First-principles data

[HSE06] Al7ScN8 in Cm, substitutional manganese on the scandium site, alloy with ordered site occupancies: nearest-neighbour Mn–N distance, charge state +2 = 1.79 Å, Mn displacement from the ideal lattice site, charge state +2 = 0.04 Å, nearest-neighbour Mn–N distance, charge state +1 = 1.86 Å, Mn displacement from the ideal lattice site, charge state +1 = 0.02 Å, nearest-neighbour Mn–N distance, charge state 0 = 1.91 Å, Mn displacement from the ideal lattice site, charge state 0 = 0.04 Å